Computed values

| Compound | Case | Functional | Remark | Result |
|---|---|---|---|---|
| a-Si₃N₄ with an areal density of 4.3 per nm² for NH₂ and 4.3 per nm² for NH | reaction Ru(acac)2(CO)2 → Ru(acac)2(CO)* + CO (Ru(acac)2(CO)2 = bis(acetylacetonato)dicarbonylruthenium), 2.33 nm² surface unit cell | r²SCAN+rVV10 | one patch of a glass that a learned potential made; the saddle may be that of another motion; the slab has a lower form | Ru–N separation at the saddle point for the bond that forms 3.88 angstrom; dTS(Ru–C) of the bond cleaved in the reaction 3.20 angstrom; lower bound on the saddle-point imaginary frequency 41 cm-1 |
| Si(100)-2×1 fully covered by H–Si–Si–NH₂ dimers with the same orientation along the row | reaction Ru(dmbd)(CO)3 → Ru(dmbd)(CO)2* + CO (Ru(dmbd)(CO)3 = tricarbonyl(2,3-dimethylbutadiene)ruthenium), 1.18 nm² surface unit cell | r²SCAN+rVV10 | - | Ru–N separation at the saddle point for the bond that forms 2.77 angstrom; dTS(Ru–C) of the bond cleaved in the reaction 2.72 angstrom; lower bound on the saddle-point imaginary frequency 110 cm-1; zero-point energy correction to the transition-state energy relative to the separated reactants -0.03 eV |